DFT results

P42/nmc tetragonal ZrO2 containing 3.12% germanium on the metal sites (stress-free, Zr31GeO64 SQS supercell, one configuration) was studied in r2SCAN+rVV10 (remark: not checked against measurements), where its polycrystalline bulk modulus in the Hill approximation equals 193 GPa and its isotropic aggregate shear modulus, (GV + GR)/2 equals 74 GPa.

monoclinic Hf0.5Zr0.5O2, space group P21/c, doped with gadolinium (6.25% of cation sites) and containing 1.56% compensating oxygen vacancies (stress-free, Hf15Zr15Gd2O63 SQS supercell, one configuration) was studied in r2SCAN+rVV10 (remark: not checked against measurements), where its polycrystalline bulk modulus in the Hill approximation equals 190 GPa and its isotropic aggregate shear modulus, (GV + GR)/2 equals 91 GPa.

the polar o-phase of Hf0.5Zr0.5O2 (Pca2_1) with Sn substituting 6.25% of the cations and 3.12% of the O sites left vacant without charge compensation (stress-free, Hf15Zr15Sn2O62 SQS supercell, one configuration) was studied in r2SCAN+rVV10 (remark: not checked against measurements), where its polycrystalline bulk modulus in the Hill approximation equals 192 GPa and its isotropic aggregate shear modulus, (GV + GR)/2 equals 102 GPa.

Pca2₁ Hf0.5Zr0.5O2 with 6.25% Ta on cation sites and 3.12% N on anion sites (stress-free, Hf15Zr15Ta2O62N2 SQS supercell, one configuration) was studied in r2SCAN meta-GGA (remark: not checked against measurements), where its polycrystalline bulk modulus in the Hill approximation equals 213 GPa and its isotropic aggregate shear modulus, (GV + GR)/2 equals 112 GPa.

Within r2SCAN+rVV10, dual cation-doped m-HfO2 (P21/c) with Al on 6.25% and Ti on 3.12% of cation sites and charge-compensating vacancies on 1.56% of O sites (stress-free, Hf29Al2TiO63 SQS supercell, one configuration) (remark: not checked against measurements) is found to have a polycrystalline bulk modulus in the Hill approximation of 204 GPa and an isotropic aggregate shear modulus, (GV + GR)/2 of 90 GPa.

polar o-Hf0.5Zr0.5O2 with 12.5% of the cations replaced by Cr and 3.12% of the O sites left vacant as compensation (stress-free, Hf14Zr14Cr4O62 SQS supercell, one configuration) was studied in DFT-LDA (remark: not checked against measurements), where its polycrystalline bulk modulus in the Hill approximation equals 208 GPa and its isotropic aggregate shear modulus, (GV + GR)/2 equals 97 GPa.

polar orthorhombic (Pca2_1) HfO2, Si on 6.25% of cation sites, dopants filling adjacent cation planes in turn, planes normal to the polar phase's c axis (variable-cell relaxation to zero stress, Hf30Si2O64 supercell) was studied in DFT-LDA (remark: not checked against measurements; uncertain, as one strain is very soft), where its polycrystalline bulk modulus in the Hill approximation equals 219 GPa and its isotropic aggregate shear modulus, (GV + GR)/2 equals 100 GPa.

Nd-doped tetragonal (P42/nmc) ZrO2 with Nd on 12.5% of cation sites and compensating vacancies on 3.12% of O sites (stress-free, Zr28Nd4O62 SQS supercell, one configuration) was studied in r2SCAN+rVV10 (remark: not checked against measurements), where its polycrystalline bulk modulus in the Hill approximation equals 198 GPa and its isotropic aggregate shear modulus, (GV + GR)/2 equals 71 GPa.

La,Ge-codoped polar orthorhombic (Pca2_1) ZrO2 with La on 6.25% and Ge on 3.12% of the cation sites and compensating vacancies on 1.56% of the O sites (stress-free, Zr29La2GeO63 SQS supercell, one configuration) was studied in r2SCAN+rVV10 (remark: not checked against measurements; uncertain, as one strain is very soft), where its polycrystalline bulk modulus in the Hill approximation equals 202 GPa and its isotropic aggregate shear modulus, (GV + GR)/2 equals 85 GPa.

Within r2SCAN+rVV10, N-substituted o-Hf0.5Zr0.5O2 (Pca2₁, polar) with N on 9.38% of anion sites and compensating vacancies on 4.69% of O sites (stress-free, Hf16Zr16O55N6 SQS supercell, one configuration) (remark: not checked against measurements; a more distorted form of the stress-free polar phase is lower) is found to have a polycrystalline bulk modulus in the Hill approximation of 224 GPa and an isotropic aggregate shear modulus, (GV + GR)/2 of 97 GPa.

polar orthorhombic (Pca21) ZrO2 with Al on 6.25% of the cation sites, Ge on 3.12% of the cation sites and compensating vacancies on 1.56% of the O sites (stress-free, one quasi-random Zr29Al2GeO63 cell) was studied in DFT-LDA (remark: not checked against measurements; the polar phase is strongly distorted), where its polycrystalline bulk modulus in the Hill approximation equals 211 GPa and its isotropic aggregate shear modulus, (GV + GR)/2 equals 79 GPa.

Within r2SCAN+rVV10, polar o-ZrO2 with 6.25% of the cations replaced by Co and 3.12% of the O sites left vacant as compensation (stress-free, Zr30Co2O62 SQS supercell, one configuration) (remark: not checked against measurements) is found to have a polycrystalline bulk modulus in the Hill approximation of 196 GPa and an isotropic aggregate shear modulus, (GV + GR)/2 of 94 GPa.